With mTASK, we obtain for half-Heusler HfPtGe a hole effective mass (harmonic mean over directions) of 0.269 m₀.

Calculations on CsRb₃H₄Se₄ [P1, #1] with HSE06 yield a hole effective mass (harmonic mean over directions) of 0.990 m₀ and a mixing energy relative to CsHSe and RbHSe in the P1̄ structure of 3.696 meV atom⁻¹.

Calculations on Cs₃LuBrCl₅ [P1, #1] with r2SCAN (remark: doubtful) yield a hole effective mass (harmonic mean over directions) of 3.667 m₀.

With mBEEF, we obtain for Sc₂SiO₅ [I4₁/amd, #141] a hole effective mass (harmonic mean over directions) of 1.819 m₀.

Calculations on Cs₂Rb₂AuBr₃ [Cmmm, #65] with r2SCAN+D4 (remark: doubtful) yield a hole effective mass (harmonic mean over directions) of 2.237 m₀.

With PBEsol, we obtain for MgZnSi2P4 [I-4] a hole effective mass (harmonic mean over directions) of 0.304 m₀, a polycrystalline shear modulus in the Voigt-Reuss-Hill approximation of 41.66 GPa, a VRH Young's modulus of 107.2 GPa, a C11 of 125.6 GPa and a C12 of 60.56 GPa.

Calculations on SnPb₄Se₄Te [R3m, #160] with optB86b-vdW (remark: doubtful: the gap is so narrow that the bands may be inverted) yield a hole effective mass (harmonic mean over directions) of 0.096 m₀.

Calculations on Ga₄NPSbAs [I4̄, #82] with M06-SX (remark: doubtful) yield a hole effective mass (harmonic mean over directions) of 0.312 m₀.